First-principles data

Mg$_{6}$In$_{5}$Ga (space group Cmmm) by DFT (r2SCAN) → volume per atom 22.0 Å3/atom
Ti$_{6}$CoBi$_{2}$ (space group P-62m) by DFT (r2SCAN) → volume per atom 18.3 Å3/atom